First-principles data

[GAM] Hf-Co compound Hf₇Co₆ in No. 166: D(E) averaged from about 0.4 eV below to about 0.4 eV above EF = 1.122 states/eV per atom
[SG4] β-Mn-type Mo₃Al₂C, [111] axis strained uniaxially by +0.8%: D(E) averaged from about 0.4 eV below to about 0.4 eV above EF = 0.675 states/eV per atom
[vdW-DF-cx] iridium germanide (IrGe₄) in No. 152, (0001) plane strained biaxially by -4.5%, remaining dimensions unchanged: D(E) averaged from about 0.4 eV below to about 0.4 eV above EF = 0.241 states/eV per atom
[GGA-PBEsol] Co4AsP3Te4 in Cm: D(E) averaged from about 0.4 eV below to about 0.4 eV above EF = 0.317 states/eV per atom
[GGA-PBEsol] hafnium gallium nitride (Hf₈GaN₄) in No. 87, using the Ti₈GaN₄ cell parameters (remark: doubtful: the average over energy may be far from the value at the Fermi level itself, and can even change the other way): D(E) averaged from about 0.4 eV below to about 0.4 eV above EF = 0.479 states/eV per atom
[GGA-PBEsol] Ag-Ni-In compound Ag₁₂NiIn₃ in No. 123, +2.4% uniaxial deformation along [001], cell otherwise fixed: D(E) averaged from about 0.4 eV below to about 0.4 eV above EF = 0.367 states/eV per atom, E_strain = 3.795 meV per atom, uniaxial normal stress (compression negative) = 3.026 GPa
[HISS] Au-Ag-Cu-Sn compound Au₇AgCuSn₃ in No. 44, [010] axis strained uniaxially by -2.4%: D(E) averaged from about 0.4 eV below to about 0.4 eV above EF = 0.263 states/eV per atom
[SCAN] Au-Al-Sn compound Au₉AlSn₂ in No. 123: D(E) averaged from about 0.4 eV below to about 0.4 eV above EF = 0.328 states/eV per atom
[v2-sregTM] scandium silver oxide (ScAg₂O₄) in No. 88, +1.5% uniaxial deformation along [001], cell otherwise fixed (remark: doubtful: the average over energy may be far from the value at the Fermi level itself, and can even change the other way): D(E) averaged from about 0.4 eV below to about 0.4 eV above EF = 0.518 states/eV per atom
[LDA] PtSe₂O₆F₂ in No. 147 (remark: doubtful: it relaxed to a cell whose proportions differ from the given one's by over 8%): D(E) averaged from about 0.4 eV below to about 0.4 eV above EF = 0.462 states/eV per atom
[MGGAC] In₅BP₄Sb₂ in No. 8: D(E) averaged from about 0.4 eV below to about 0.4 eV above EF = 0.065 states/eV per atom
[r²SCAN] Ni-Al-Sn compound Ni₆Al₅Sn in No. 65: D(E) averaged from about 0.4 eV below to about 0.4 eV above EF = 0.390 states/eV per atom
[LDA] Hf₃TiC₂S₂ in No. 187: D(E) averaged from about 0.4 eV below to about 0.4 eV above EF = 0.236 states/eV per atom
[LDA] vanadium selenide (V₃Se₄) in No. 2: D(E) averaged from about 0.4 eV below to about 0.4 eV above EF = 0.661 states/eV per atom, largest single-site spin moment (m_max) = 1.914 Bohr magnetons
[GGA-PBEsol] Cd-Pd-Zn compound CdPd₅Zn₂ in No. 131: D(E) averaged from about 0.4 eV below to about 0.4 eV above EF = 0.363 states/eV per atom, ΔE relative to the I4/mmm configuration = -27.28 meV per atom
[rev-vdW-DF2] Sn₃Ta₂SSe₉ in No. 156: D(E) averaged from about 0.4 eV below to about 0.4 eV above EF = 0.303 states/eV per atom